First-principles data

compound  system  functional  remark  result
HfSiO$_{4}$ in the amorphous state  reaction Hf-O + H2S → Hf-SH + H-O of one molecule with one Hf-O bond, at one 2.02 Å bond picked as typical, with the attacked Hf bonded to 6 O, and the leaving O to 3 Hf at angles of 113° and 147° to the bond  transition-state theory on r²SCAN+rVV10  not checked against measurements; a learned potential made the glass; other bonds change too; the search is unsure in glasses with a metal; the attacked bond doesn't fully break; includes a lasting rearrangement of the glass; no tunnelling or back reaction  log₁₀ of the pseudo-first-order rate constant per bond in s⁻¹, in equilibrium with gas at 1 bar and 400 °C -6.7; log₁₀ of the pseudo-first-order rate constant per bond in s⁻¹, in equilibrium with gas at 1 bar and 900 °C -1.8
Zn$_{2}$SiO$_{4}$ in the amorphous state  reaction Zn-O + CH3OH → Zn-OCH3 + H-O of one molecule with one Zn-O bond, at one 2.01 Å bond picked as typical, with the attacked Zn bonded to 4 O, and the leaving O to 1 Si and 3 Zn at angles of 95°, 123° and 135° to the bond  transition-state theory on r²SCAN+rVV10  not checked against measurements; a learned potential made the glass; other bonds change too; the search is unsure in glasses with a metal; includes a lasting rearrangement of the glass; no tunnelling or back reaction  log₁₀ of the pseudo-first-order rate constant per bond in s⁻¹, in equilibrium with gas at 1 bar and 400 °C -17.3; log₁₀ of the pseudo-first-order rate constant per bond in s⁻¹, in equilibrium with gas at 1 bar and 900 °C -8.5
amorphous LaAlO3  reaction Al-O + H2 → Al-H + H-O of one molecule with one Al-O bond, at one 1.76 Å bond picked as typical, with the attacked Al bonded to 4 O, and the leaving O to 2 Al and 1 La at angles of 113° and 125° to the bond  transition-state theory on r²SCAN+rVV10  not checked against measurements; a learned potential made the glass; other bonds change too; may be several orders of magnitude too high; the search is unsure in glasses with a metal; the attacked bond doesn't fully break; no tunnelling or back reaction  log₁₀ of the pseudo-first-order rate constant per bond in s⁻¹, in equilibrium with gas at 1 bar and 25 °C -32.0
Al$_{3}$O$_{3}$N in the amorphous state  reaction Al-N + NH3 → Al-NH2 + H-N of one molecule with one Al-N bond, at one 1.88 Å bond picked for a low transition state and for a low product, with the attacked Al bonded to 4 O and 1 N, and the leaving N to 4 Al at angles of 89°, 109° and 110° to the bond  transition-state theory on r²SCAN+rVV10  not checked against measurements; a learned potential made the glass; other bonds change too; may be several orders of magnitude too high; the search is unsure in glasses with a metal; the attacked bond doesn't fully break; no tunnelling or back reaction  log₁₀ of the pseudo-first-order rate constant per bond in s⁻¹, in equilibrium with gas at 1 bar and 25 °C -16.8